compound, space group, case, theory, remark, result
monoclinic ordered In0.5Ga0.5S0.75Se0.25, Cm, "2D sheet, 1-layer", r2SCAN+D3(BJ), doubtful, E_vac − E_VBM 6.5 eV
MgCuAs, P3m1, -, PET-OMat-S (machine-learned potential), -, stiffness matrix element C44 7.57 GPa; Poisson's ratio (Hill) 0.343
BeGeAs2, I-42d, -, r²SCAN, -, lattice constant a 5.400 angstrom; unit-cell parameter c 10.85 angstrom
hexagonal BaGe2Ni3, P6_3/mmc, "neutral missing Ni atom (V_Ni) (12-fold site), 36-atom simulation cell", HSE, -, electronic density of states near the Fermi level (within about 0.4 eV) 0.424 states/eV per atom